Simulation summary

| compound | case | method | remark | result |
|---|---|---|---|---|
| amorphous Al2O3 with 7.2 OH per 100 Å² of surface | reaction [CH3S]* + Mo(CO)6 → [CH3S]Mo(CO)5* + CO at a full inhibitor layer of methanethiol (bound by MeSH + OH* → CH3S* + H2O; 4.5 per nm²), 1.11 nm² slab cell, gas phase at 10 Pa | transition-state theory on rev-vdW-DF2//r2SCAN+rVV10 | not checked against measurements; one patch of a glass that a learned potential made; the slab has a lower form; with estimated vibrations | Arrhenius activation energy E_a with the adsorbed state as initial state, T = 250 °C 1.28 eV; log10 of the rate constant from the adsorbed state in s⁻¹ at 250 °C 0.6; log k_b (base 10, backward reaction, s⁻¹) at 250 °C 9.6; log10 of the reactive sticking coefficient at 250 °C -11.7 |
| dissociative ionization of gas-phase AlCl(AsH3) by electron impact to give Al(AsH3)⁺ + Cl + 2e⁻ | - | PBE0-D3(BJ)//ωB97X-D3(BJ) | not checked against measurements | thermochemical threshold at 0 K 10.45 eV |
| gaseous HfBr(NMe2)3⁺ | doublet, cation of: bromotris(dimethylamido)hafnium | ωB97X-D3(BJ) | - | R_Hf–Br 2.492 Å; shortest centre–ligand Hf–N bond distance 1.983 Å; largest Hf–N separation between centre and ligand 2.226 Å; θ_min(Br–Hf–N) 106 deg; maximum Br-Hf-N angle 118 deg; smallest N–Hf–N valence angle 99 deg |
| the reaction Al(CH3)2Cl* + ScBr3* → Al(CH3)2BrCl* + ScBr2* on Al/Sc-terminated Al3Sc(111) | - | harmonic transition-state theory on RPBE//rev-vdW-DF2 | a lower path, on which other bonds change too, may exist; only an estimate, as no saddle converged | log₁₀(k_1/s⁻¹), forward step, per site with θ = 1 for each adsorbed reactant, T = 200 °C 1.3; log₁₀(k_1/s⁻¹), forward step, per site with θ = 1 for each adsorbed reactant, T = 300 °C 3.4; log₁₀(k_1/s⁻¹), forward step, per site with θ = 1 for each adsorbed reactant, T = 400 °C 4.9; log10 of the reverse rate coefficient in s⁻¹ per surface site at 300 °C, for unit coverages of the reacting species 11.3 |
| gaseous ZnBr2 | name: zinc dibromide | PBE0-D3(BJ)//ωB97X-D3(BJ) | not checked against measurements | adiabatic ionization energy 10.53 eV; vertical electron affinity (VEA) 0.45 eV; adiabatic electron affinity (AEA) 1.25 eV; vertical electron detachment energy of the anion 2.40 eV |
| amorphous-phase InGaZnO4 | In atom (with a share of the trapped electrons; neighbours O at 2.17, 2.28 and 2.34 Å; nearest metal In at 2.97 Å; 3.02 Å from the defect) at interstitial H (charge -1; as a hydroxyl; nearest metals Ga at 2.5 Å, Ga at 2.5 Å, Ga at 2.8 Å, Ga at 2.9 Å and In at 3.0 Å) | LAK ΔSCF on r2SCAN geometries | not checked against measurements; a learned potential made the glass; metals trap two of the electrons, and in HSE06 such forms are almost never as stable as charge +1; includes a lasting rearrangement of the glass; without the cell's charged background, about 0.2 eV higher per unit of positive charge | In 3d BE shift vs. mean In BE of the defect-free film 0.00 eV |
| the reaction SiH4* → SiH3* + H* on Si-terminated C54-TiSi2(111) precovered with 4.4 CH3CH(CH3)O per nm² | 1.36 nm² cell | r2SCAN+rVV10//rev-vdW-DF2 | the same calculation in rev-vdW-DF2 missed its lab check on clean surfaces' barriers; the layer has a lower arrangement that the search missed; the surface itself rearranges; counts from the reactant's rearranged layer; the top may be too high, as its layer is in a higher form than the reactant's; the search may have missed a lower arrangement of the layer; the clean surface's value is doubtful; it binds differently on the clean surface | transition-state energy relative to that on the clean surface, both referenced to the gas phase 0.92 eV |
| zincite (ZnO) | P_Zn, +3 charge state, 1 × 10²⁰ defects per cm³, excluding scattering by free carriers, isotropic average | PBEsol (partly with r2SCAN force constants) + T-matrix and Boltzmann transport | the same calculation in r2SCAN missed its lab check on dopants that give free carriers; the defect's scattering is probably a little low | κ_lat(200 K) 31.6 W/(m·K); κ_lat(400 K) 17.4 W/(m·K); κ_lat(600 K) 12.0 W/(m·K) |